Computed values

| formula | symmetry | case | method | remark | ionization energy [eV] |
|---|---|---|---|---|---|
| Hf$_{2}$ZrTiS$_{8}$ (hafnium zirconium titanium sulfide) | P2/m | atomically thin sheet, 1 layer thick | r2SCAN+D3(BJ) | - | 6.57 |
| PbGe$_{3}$ (lead germanide) | P3m1 | (11$\bar{2}$0) surface, 4.2 Å thick layer | DFT (r2SCAN) | - | 4.86 |
| ZrSeS$_{2}$ | - | vanadium incorporated on the zirconium sublattice (next to 4 S and 4 Se) in a sheet, substituted fraction x = 1/8 | WC | doubtful | 5.28 |
| Al2AsSb | R3m | (11-20) surface, 10.4 Å film | revTPSS | - | 5.03 |